Computed values

* Ga-Zn-O in the amorphous phase (Ga:Zn at. ratio 1:2), Zn atom (neighbours O at 1.92, 1.96 and 2.00 Å; H at 1.65 Å; nearest metal Zn at 2.62 Å; 1.65 Å from the defect) at an O vacancy holding one H (charge +1; as H on metal; the missing O was bonded to 1 Ga and 3 Zn; nearest metals Zn at 1.8 Å, Zn at 1.9 Å, Zn at 2.8 Å, Ga at 3.0 Å and Zn at 3.2 Å): HSE06 on r²SCAN geometries (remark: such values missed their lab check; a learned potential made the glass; includes a lasting rearrangement of the glass) QCC C_Q for Zn-67 13.6 MHz, asymmetry parameter of the nuclear quadrupole interaction 0.26
* Ga-Zn-O in the amorphous phase (Ga:Zn at. ratio 1:1), Zn atom (bonded to 4 O; 2.23 Å from the defect) at an O vacancy (charge +2; the missing O was bonded to 2 Ga and 2 Zn; nearest metals Ga at 1.9 Å, Zn at 2.2 Å, Zn at 2.3 Å, Ga at 3.3 Å and Zn at 3.6 Å): r²SCAN (remark: such values missed their lab check; a learned potential made the glass; includes a lasting rearrangement of the glass) QCC C_Q for Zn-67 41.3 MHz, asymmetry parameter of the nuclear quadrupole interaction 0.67
* amorphous In-Zn oxide (In:Zn = 1:3), Zn atom (bonded to 5 O; 3.14 Å from the defect) at an O vacancy holding two H (charge 0; as two H on metals; the missing O was bonded to 1 In and 3 Zn; nearest metals In at 2.0 Å, Zn at 2.1 Å, Zn at 2.1 Å, Zn at 2.3 Å and In at 3.3 Å): LAK on r²SCAN geometries (remark: such values missed their lab check; a learned potential made the glass; the sign means little, as η is near 1) QCC C_Q for Zn-67 -11.9 MHz
* amorphous Ga-Zn oxide (Ga:Zn = 1:5), Zn atom (bonded to 4 O; 3.62 Å from the defect) at an O vacancy holding one H (charge -1; as H on metal; the missing O was bonded to 2 Ga and 1 Zn; nearest metals Ga at 1.4 Å, Ga at 1.6 Å, Zn at 1.7 Å, Zn at 3.2 Å and Zn at 3.3 Å): r²SCAN (remark: such values missed their lab check; a learned potential made the glass; it may ionize in a larger cell; metals trap two of the electrons, and in HSE06 such forms are almost never as stable as charge +1) QCC C_Q for Zn-67 21.9 MHz, asymmetry parameter of the nuclear quadrupole interaction 0.51
* amorphous 1:3:6 indium-gallium-zinc oxide, Zn atom (bonded to 4 O at 1.93 to 2.00 Å), defect-free, quenched sample 7: r²SCAN (remark: such values missed their lab check; a learned potential made the glass) QCC C_Q for Zn-67 -14.4 MHz, asymmetry parameter of the nuclear quadrupole interaction 0.68
* In-Zn-O in the amorphous phase (In:Zn at. ratio 1:2), Zn atom (with a share of the trapped electrons; neighbours O at 1.92 and 1.99 Å; nearest metal Zn at 2.43 Å; 4.69 Å from the defect) at interstitial H (charge -1; as a hydroxyl; nearest metals Zn at 2.5 Å, Zn at 2.5 Å, In at 2.7 Å, In at 2.9 Å and Zn at 3.0 Å): r²SCAN (remark: such values missed their lab check; a learned potential made the glass; it may ionize in a larger cell; metals trap two of the electrons, and in HSE06 such forms are almost never as stable as charge +1; includes a lasting rearrangement of the glass) QCC C_Q for Zn-67 41.1 MHz, asymmetry parameter of the nuclear quadrupole interaction 0.69
* amorphous 1:1:4 indium-gallium-zinc oxide, Zn atom (bonded to 4 O; 3.94 Å from the defect) at an O vacancy (charge +2; the missing O was bonded to 1 Ga and 2 Zn; nearest metals Zn at 2.1 Å, Zn at 2.3 Å, Ga at 2.9 Å, Zn at 3.1 Å and Zn at 3.2 Å): r²SCAN (remark: such values missed their lab check; a learned potential made the glass) QCC C_Q for Zn-67 -11.0 MHz, asymmetry parameter of the nuclear quadrupole interaction 0.83
* amorphous 2:1:3 indium-gallium-zinc oxide, Zn atom (bonded to 4 O at 1.92 to 2.02 Å), defect-free, quenched sample 3: r²SCAN (remark: such values missed their lab check; a learned potential made the glass) QCC C_Q for Zn-67 17.4 MHz, asymmetry parameter of the nuclear quadrupole interaction 0.45